DFT results

- Cs2LiTbF6 (#225): r2SCAN V/N 17.1 Å^3/atom
- Pa3Co3Sb4 (I-43d): r2SCAN V/N 20.2 Å^3/atom